DFT results

[DFT (PBEsol)] PdAu8Zn6 (R-3), (0001) surface, 10.6 Å film (remark: doubtful): density of states within about 0.2 eV of the Fermi level = 0.279 states/eV per atom
[OFR2] monoclinic Ca-Pt-In compound Ca8PtIn2 (C2/m), (001) surface, 20.2 Å film: density of states within about 0.2 eV of the Fermi level = 0.925 states/eV per atom
[DFT (PBEsol)] orthorhombic tungsten titanium oxide WTiO4 (P21212), (100) surface, 11.6 Å film: density of states within about 0.2 eV of the Fermi level = 0.385 states/eV per atom
[HSE06 hybrid DFT] trigonal La-Ag-Zn compound La6Ag2Zn (P-3m1), (10-10) surface, 14.1 Å film (remark: doubtful): density of states within about 0.2 eV of the Fermi level = 0.827 states/eV per atom
[r2SCAN meta-GGA] monoclinic Mn-Au-Ag compound MnAu2Ag6 (C2/m), (001) surface, 6.0 Å film (remark: doubtful): density of states within about 0.2 eV of the Fermi level = 0.412 states/eV per atom, spin polarisation near the Fermi level = -16.56 %
[AM05] tetragonal Sr-Rh-Zn compound SrRhZn (P4/nmm): density of states within about 0.2 eV of the Fermi level = 0.455 states/eV per atom
[rev-vdW-DF2] tetragonal zirconium tantalum nitride Zr4TaN4 (I4/m), (001) surface, 6.9 Å film: density of states within about 0.2 eV of the Fermi level = 0.515 states/eV per atom
[HSE06 hybrid DFT] Ru2CoNiGe4 (Cm): density of states within about 0.2 eV of the Fermi level = 0.319 states/eV per atom
[BLYP] Ti3Ru (Fm-3m), (110) surface, 11.0 Å film: density of states within about 0.2 eV of the Fermi level = 1.694 states/eV per atom, spin polarisation near the Fermi level = -4.67 %, largest spin moment on one atom = 0.764 μB
[HSE06 hybrid DFT] tetragonal Mg-Mn-Pd compound MgMnPd6 (I4mm), (100) surface, 7.8 Å film: density of states within about 0.2 eV of the Fermi level = 0.392 states/eV per atom, spin polarisation near the Fermi level = -29.34 %, largest spin moment on one atom = 4.505 μB
[DFT (PBEsol)] Ta2NbAl2 (P4/mbm): density of states within about 0.2 eV of the Fermi level = 0.346 states/eV per atom, shear modulus (Hill average) = 106.9 GPa, Young's modulus (Hill average) = 267.1 GPa, elastic constant C11 = 299.1 GPa, elastic constant C12 = 120.0 GPa, elastic constant C13 = 124.1 GPa
[r2SCAN meta-GGA] rhombohedral Ba-Cu-Al compound BaCu2Al (R-3m), (11-20) surface, 12.8 Å film (remark: doubtful): density of states within about 0.2 eV of the Fermi level = 0.692 states/eV per atom
[optPBE-vdW] tetragonal ordered ZrIn0.5Al0.5 (I4/mmm): density of states within about 0.2 eV of the Fermi level = 0.705 states/eV per atom, mean Fermi velocity = 4.341 10⁵ m/s
[r2SCAN meta-GGA] Y2ZrCo2 (Immm): density of states within about 0.2 eV of the Fermi level = 0.810 states/eV per atom
[DFT (PBEsol)] monoclinic Ir-Cu-Al compound Ir3Cu4Al3 (P2/m), (100) surface, 22.5 Å film: density of states within about 0.2 eV of the Fermi level = 0.487 states/eV per atom
[optPBE-vdW] tetragonal Nb-Mo-Cr compound Nb6MoCr (I4/mmm), (100) surface, 4.5 Å film (remark: doubtful): density of states within about 0.2 eV of the Fermi level = 1.380 states/eV per atom
[HSE06 hybrid DFT] hexagonal Pt-In compound Pt3In (P63/mmc): density of states within about 0.2 eV of the Fermi level = 0.658 states/eV per atom
[OFR2] SrAl (P63/mmc): density of states within about 0.2 eV of the Fermi level = 0.578 states/eV per atom
[r²SCAN+SOC] Pd5Au7 (C2/m), (100) surface, 6.4 Å film (remark: doubtful): density of states within about 0.2 eV of the Fermi level = 0.632 states/eV per atom
[AM05] Sr3Cu2Ge3 (Cmcm), (010) surface, 11.4 Å film: density of states within about 0.2 eV of the Fermi level = 0.717 states/eV per atom
[r2SCAN meta-GGA] hexagonal GaSc4C2Sb (P-6m2), (11-20) surface, 6.6 Å film: density of states within about 0.2 eV of the Fermi level = 0.192 states/eV per atom
[optB86b-vdW] BaCaSb (P4/nmm), (100) surface, 12.3 Å film: density of states within about 0.2 eV of the Fermi level = 1.150 states/eV per atom
[r2SCAN meta-GGA] Y5P4S, (100) thin film, about 9 Å thick ({310} on the underlying cubic axes), with Sc for the outermost Y: density of states within about 0.2 eV of the Fermi level = 0.251 states/eV per atom
[r2SCAN meta-GGA] tetragonal samarium platinum germanide SmPt2Ge2 (P4/nmm): density of states within about 0.2 eV of the Fermi level = 0.934 states/eV per atom, spin polarisation near the Fermi level = 59.61 %, largest spin moment on one atom = 5.298 μB
[optB88-vdW] BaSc2S3 (P-3m1), (11-20) surface, 3.8 Å film: density of states within about 0.2 eV of the Fermi level = 0.726 states/eV per atom
[HSE06 hybrid DFT] hexagonal Ba-Ir compound BaIr (P63/mmc): density of states within about 0.2 eV of the Fermi level = 1.092 states/eV per atom
[DFT (PBEsol)] hexagonal Ag-In-Ga compound Ag3InGa3 (P63/mmc), (0001) surface, 4.7 Å film (remark: doubtful): density of states within about 0.2 eV of the Fermi level = 0.373 states/eV per atom
[HSE06 hybrid DFT] tetragonal Hf-Ir-Co compound Hf2IrCo2 (P4/mbm): density of states within about 0.2 eV of the Fermi level = 0.465 states/eV per atom
[DFT (PBEsol)] tetragonal Pt-Ni compound Pt2Ni5 (I4/mmm), (101) surface, 7.9 Å film: density of states within about 0.2 eV of the Fermi level = 1.808 states/eV per atom, spin polarisation near the Fermi level = -66.33 %, largest spin moment on one atom = 0.837 μB
[N12] hexagonal Th-Pt-In compound ThPtIn (P-62m): density of states within about 0.2 eV of the Fermi level = 0.445 states/eV per atom
[vdW-DF-C09] trigonal Mg-La-Ni-Ga compound MgLaNi2Ga2 (P-3m1): density of states within about 0.2 eV of the Fermi level = 0.623 states/eV per atom
[DFT-LDA] PtPdCu2 (Fm-3m), (110) surface, 6.3 Å film (remark: doubtful): density of states within about 0.2 eV of the Fermi level = 1.350 states/eV per atom